Calculated properties

r²SCAN gives Ir3ZnB2 (Pmma) a reflectivity (450 nm) of 44 %, a reflectivity (550 nm) of 45 %, a reflectivity (633 nm) of 45 % and a reflectivity (650 nm) of 45 %.
HSE gives monoclinic Na₆Si₂S₇ (C2/c, monoclinic) a calculated minimum direct energy gap of 4.31 eV and a calculated band gap with SOC of 4.27 eV.
r2SCAN+rVV10 predicts that orthorhombic RaCuCmS₃ (Cmcm, orthorhombic) has an electron effective mass of 0.59 m₀.
r2SCAN+rVV10 predicts that cubic C₈H₂₄Cl₆N₂Re (Fm-3m, cubic) has a separation of the two highest valence bands in the VBM spin channel of 0.00 eV and an E_VBM − E_VBM(opposite spin) of 1.20 eV.